r²SCAN+U gives CrNbF6 in I4/mmm an electron density-of-states effective mass of 32 m₀, an electron effective density of states (Nc) at 300 K of 4.5e+21 cm⁻³, a spacing of the two lowest conduction bands in the spin channel of the CBM of 0.00 eV, a hole effective mass m_p* of 6.9 m₀, a density of states effective mass of holes of 7.8 m₀ and an effective density of states in the valence band at 300 K of 5.4e+20 cm⁻³.
r²SCAN gives PdAu5Zn6 in Cmmm an unscreened Drude plasma energy of 8.71 eV, a minimum Drude plasma frequency over polarization directions of 8.49 eV, a LSPR quality factor −ε′/ε″ (λ = 633 nm) of 3.4, an α_s (opaque sample) of 18 %, a visible light transmission (VLT) through a 10 nm film of 46 % and a width of the hyperbolic region of 0.00 eV.
r²SCAN gives Ag4TiS4 in I-42m a density ρ of 5.15 g/cc.
r²SCAN+rVV10 predicts that C6H16N6O10Zn in C2/c has a m_e* of 10.00 m₀.
r²SCAN gives ZrTi2O in Cmmm a shortest Ti–O distance of 2.08 Å and a shortest Zr–O distance of 2.33 Å.
r²SCAN predicts that ScRh6GeP3 in P-6 has a L* value of 77, a colour parameter a* of -1, a b* value of 3 and a C* of 3.
r²SCAN gives Y2CoPt4Ge3 in P-4m2 a magnetization M of 0.2 Bohr magnetons per atom.
r²SCAN predicts that Ti3Pd4Sb4 in I-42m has a VB1–VB2 splitting of 0.00 eV.